ordered Al0.5In0.5N (P3m1) / PBEsol / lowest optical phonon at the zone centre (negative if imaginary): 142.6 cm⁻¹
Sc2TaVO8 (I-4) / PET-MAD-S 1.6 (machine-learned potential) / lowest optical phonon at the zone centre (negative if imaginary): 90.29 cm⁻¹
Hf2ZrS6 (hafnium zirconium sulfide) (R-3), +2% biaxial strain in (0001), no Poisson relaxation / vdW-DF-cx / lowest optical phonon at the zone centre (negative if imaginary): 53.25 cm⁻¹
CdSiN2 (R3m) / PBE+D3 / lowest optical phonon at the zone centre (negative if imaginary): 111.8 cm⁻¹
wurtzite GaN (P63mc) / r²SCAN+D3(BJ) / lowest optical phonon at the zone centre (negative if imaginary): 142.2 cm⁻¹ / mean electronic relative permittivity: 5.386 / long-wavelength refractive index (mean over directions): 2.321 [lab value: electronic permittivity 5.35, refractive index 2.5 (wurtzite, 298 K, near band gap energy)]
Sr2TiCrO6 (strontium titanium chromium oxide) (P4/mmm) / SevenNet-0 (machine-learned potential) / lowest optical phonon at the zone centre (negative if imaginary): -195.2 cm⁻¹
GaAlNP (P3m1), -1% biaxial strain parallel to (0001) / LDA / lowest optical phonon at the zone centre (negative if imaginary): 119.1 cm⁻¹
Rb3K3Cu2O2 (rubidium potassium copper oxide) (P-4m2) / AM05 / lowest optical phonon at the zone centre (negative if imaginary): 33.41 cm⁻¹